Simulation summary

| Compound | Method | Slope of the stacking-fault energy [mJ/m² per at.%] | Stacking-fault energy of the pure metal [mJ/m²] | Volume added per dissolved atom [Å³] |
|---|---|---|---|---|
| Cr impurity in Cu | r²SCAN | -0.005 | 51.1 | 3.88 |
| Al impurity in Cu | r²SCAN | -4.27 | 51.1 | 2.64 |
| Zr impurity in Cu | r²SCAN | -1.70 | 51.1 | 11.8 |
| Si in Cu | r²SCAN | -5.28 | 51.1 | 0.768 |